Simulation summary

With r²SCAN, we obtain for tetragonal CrZnMg2N4 (I-42m, no. 121) an electronic contribution to the dielectric constant of 6.44, an ionic dielectric constant of 7.51, a refractive index (RI) of 2.54, an optical anisotropy Δn of 0.329, a reflectivity below the band gap of 0.189 and an electronic part of the polarisability (αel) of 14.4 Å³ per formula unit.
With HSE, we obtain for Ca5Al6O14 (Cmc21) an electronic contribution to the dielectric constant of 2.81, a refractive index (RI) of 1.68, an optical anisotropy Δn of 0.005, a reflectivity below the band gap of 0.064 and an electronic part of the polarisability (αel) of 28.5 Å³ per formula unit.
Calculations on tetragonal Mg2Cs3Cl7 (I4/mmm, no. 139) with r2SCAN and r2SCAN+rVV10 yield an electronic contribution to the dielectric constant of 2.73, an ionic dielectric constant of 3.76, a refractive index (RI) of 1.65, an optical anisotropy Δn of 0.011, a reflectivity below the band gap of 0.060 and an electronic part of the polarisability (αel) of 29.8 Å³ per formula unit.
Calculations on triclinic TiCa4N4 (P-1, no. 2) with r²SCAN yield an electronic contribution to the dielectric constant of 5.65, an ionic dielectric constant of 10.0, a refractive index (RI) of 2.38, an optical anisotropy Δn of 0.072, a reflectivity below the band gap of 0.166 and an electronic part of the polarisability (αel) of 20.5 Å³ per formula unit.
Calculations on orthorhombic KNOF2 (Pnma, no. 62) with r²SCAN yield an electronic contribution to the dielectric constant of 2.26, an ionic dielectric constant of 3.48, a refractive index (RI) of 1.50, an optical anisotropy Δn of 0.097, a reflectivity below the band gap of 0.040 and an electronic part of the polarisability (αel) of 5.54 Å³ per formula unit.
With PBEsol+U, we obtain for rhombohedral MnPS3 (manganese phosphorus trisulfide) (R-3, no. 148) an electronic contribution to the dielectric constant of 5.95, an ionic dielectric constant of 3.38, a refractive index (RI) of 2.44, an optical anisotropy Δn of 0.593, a reflectivity below the band gap of 0.175 and an electronic part of the polarisability (αel) of 15.7 Å³ per formula unit.
Calculations on Sr3Zr2O7 (I4/mmm) with HSE yield an electronic contribution to the dielectric constant of 3.78, a refractive index (RI) of 1.94, an optical anisotropy Δn of 0.013, a reflectivity below the band gap of 0.103 and an electronic part of the polarisability (αel) of 20.6 Å³ per formula unit.
With r2SCAN and HSE06, we obtain for triclinic CuDy2Ge4O12 (P-1, no. 2) an electronic contribution to the dielectric constant of 3.23, an ionic dielectric constant of 4.97, a refractive index (RI) of 1.80, an optical anisotropy Δn of 0.071, a reflectivity below the band gap of 0.081 and an electronic part of the polarisability (αel) of 25.5 Å³ per formula unit.
With HSE, we obtain for triclinic VCaF6 (P-1, no. 2) an electronic contribution to the dielectric constant of 2.16, a refractive index (RI) of 1.47, an optical anisotropy Δn of 0.013, a reflectivity below the band gap of 0.036 and an electronic part of the polarisability (αel) of 8.01 Å³ per formula unit.
With HSE, we obtain for monoclinic CoWP2O8 (P2_1/m, no. 11) an electronic contribution to the dielectric constant of 3.31, a refractive index (RI) of 1.82, an optical anisotropy Δn of 0.074, a reflectivity below the band gap of 0.085 and an electronic part of the polarisability (αel) of 14.8 Å³ per formula unit.
Calculations on PdRhF6 (R-3) with HSE yield an electronic contribution to the dielectric constant of 5.00, a refractive index (RI) of 2.24, an optical anisotropy Δn of 0.153, a reflectivity below the band gap of 0.146 and an electronic part of the polarisability (αel) of 13.4 Å³ per formula unit.
With r²SCAN, we obtain for monoclinic Sr3Li4Si2N6 (C2/m, no. 12) an electronic contribution to the dielectric constant of 4.68, an ionic dielectric constant of 16.2, a refractive index (RI) of 2.16, an optical anisotropy Δn of 0.098, a reflectivity below the band gap of 0.135 and an electronic part of the polarisability (αel) of 24.0 Å³ per formula unit.